tetragonal IrO₂ (P4₂/mnm), B bound to the O vacancy, B next to 3 O, host Ir displaced off the lattice sites, including the vacancy's formation, B taken from B2H6 with release of H2, removed O referred to the pure element by r2SCAN+rVV10 on rescaled r2SCAN geometries (remark: not checked against measurements) → energy of solution ΔE_sol (ZPE not included) 2.56 eV, impurity solution energy after r2SCAN zero-point correction 2.25 eV
hexagonal NbN (P6̄m2), solute Ga atoms, rich limits set by the pure elements or spontaneous vacancies, ignoring other compounds by optB86b-vdW on r2SCAN geometries (remark: not checked against measurements) → Q_int (equilibrium, Nb-rich, from the most stable site) 7.63 eV, Q_int (equilibrium, N-rich, from the most stable site) 10.30 eV